DFT results

Crystal & Symmetry & System & Theory & Remark & Result \\
\hline
ScTe3 (scandium telluride) & P-3m1 & - & r2SCAN+D4 & - & enthalpy of formation -0.80 eV/atom \\
SnGdI8O23F & P1 & - & r2SCAN meta-GGA & the magnetic order is undecided & largest atomic magnetic moment 6.84 μB; saturation magnetisation μ_0M_s 0.14 T; min(E_non-FM) − EFM 0.0 meV per magnetic atom \\
W4CoNiB4 (tungsten cobalt nickel boride) & Pmmm & - & r2SCAN meta-GGA & - & magnetic moment per atom 0.00 μB per atom \\
Zr5CN4 & R-3m & - & r2SCAN meta-GGA & - & energy above the convex hull of competing phases 16 meV atom⁻¹; cohesion energy 7.28 eV/atom; D(EF) 0.29 per eV per atom \\
Sr2SiO4 (strontium orthosilicate) & Pnma & - & r2SCAN meta-GGA & - & theoretical E_gap 4.10 eV \\
Pb15RhS32 (lead rhodium sulfide) & I4 & - & HSE06 hybrid DFT & - & mass density 6.16 g/cm³; energy above the convex hull of competing phases 86 meV atom⁻¹ \\
YZrPt2 & Amm2 & (010) surface & r2SCAN meta-GGA & - & specific surface energy 1.52 J/m^2 \\
Zn3Ni8GeSi12 & F-43m & - & r2SCAN meta-GGA & - & mass density 5.61 g/cm³; energy above the convex hull of competing phases 31 meV atom⁻¹; cohesion energy 4.56 eV/atom; D(EF) 0.23 per eV per atom \\
Ni-Cu compound Ni3Cu2 & C2/m & - & r2SCAN meta-GGA & - & enthalpy of formation 0.03 eV/atom \\
K2Ba5Nb8O26 & Immm & - & r2SCAN meta-GGA & - & elongation of the Wulff shape 1.03; degree of flatness of the equilibrium particle shape 3.09; area fraction of the dominant facet family in the Wulff shape 62 %; weighted surface energy of the Wulff shape 0.53 J/m^2; formation energy of a 5 nm nanoparticle -2.968 eV/atom; sphericity of the Wulff shape 0.73 \\
CsCaNdTe3 (cesium calcium neodymium telluride) & Pmmn & (010) surface plane & band alignment in G0W0 (on r2SCAN's bands) & about 2.3 eV more on a face of like energy; 4f levels left out & IP (G0W0) 2.86 eV; electron affinity χ of the lowest-energy surface from G_0W_0 0.32 eV \\
Li2Mg3Hg3SiS9 & Cm & - & r2SCAN meta-GGA & - & mean atomic volume 22.7 A^3/atom \\
Ca-Ag-Al compound CaAg5Al7 & Imm2 & (011) surface plane & r2SCAN meta-GGA & - & specific surface energy 1.07 J/m^2 \\
CoNi2 & Immm & - & r2SCAN meta-GGA & - & largest atomic magnetic moment 2.03 μB; saturation magnetisation μ_0M_s 1.20 T; abs(P(EF)) 64 %; min(E_non-FM) − EFM 91 meV per magnetic atom \\
K6In2NHS5 & P1 & - & r2SCAN+rVV10 & - & magnetic moment per atom 0.00 μB per atom \\
Al2Si2O7 & Pnma & - & a fit to the RPA's screening (on r2SCAN's bands) & - & inverse screening length 1.32 Å⁻¹ \\
Cu2Si2O5 & Ccc2 & - & r2SCAN+U+rVV10 & - & energy above the convex hull of competing phases 95 meV atom⁻¹ \\
Ti5BSb3 & P63/mcm & - & DFT (PBEsol) & - & enthalpy of formation -0.68 eV/atom \\
Cs2NiO2 & I4/mmm & - & HSE06 hybrid DFT & - & theoretical E_gap 4.19 eV \\
La2O3 (lanthanum oxide) & R-3c & (10-14) surface plane & r2SCAN+rVV10 & - & specific surface energy 1.10 J/m^2 \\
Hf7Nb42Ge23 (hafnium niobium germanide) & Pm & neutral Nb monovacancy, in the niobium-rich limit & r2SCAN meta-GGA & - & energy of formation -0.07 eV \\
V3Cr3C (vanadium chromium carbide) & Fd-3m & (111) surface plane & the study of adsorption in HSE06 (starting from r2SCAN's structures) & - & adsorption energy E_ads of OH calculated with the HSE06 hybrid functional -2.44 eV; HSE06 adsorption energy of Cl -2.85 eV; ΔE_ads(Cl) − ΔE_ads(OH) (HSE06) -0.41 eV \\
TiAs2O5 & P21 & neutral O vacancy & HSE06 hybrid DFT & - & net moment change per monovacancy (ΔM_vac) 0.00 μB \\
Ge20Sb3I4 & Pm-3n & - & r2SCAN+rVV10 & - & mass density 5.99 g/cm³; energy above the convex hull of competing phases 34 meV atom⁻¹; cohesion energy 3.58 eV/atom; D(EF) 0.44 per eV per atom \\